First-principles data

With r2SCAN+rVV10, we obtain for the band of the rock of CH3 bonded to Si (the 3rd highest in wavenumber of 3 such; one mode per cell) at the reacting site before the step O-SiMe3* + GaMe3 → O-GaMe2* + SiMe4 (earlier: SiMe3(NMe2) binds at O-H and loses NMe2 as HNMe2) on α-cristobalite SiO₂(101) surface with 4.9 single silanol groups per nm² (computational cell 1.6 nm² in area) (remark: not checked against measurements; less sure, as it couples to atoms that were held) an out-of-plane IR intensity per cell of 0.1 km/mol.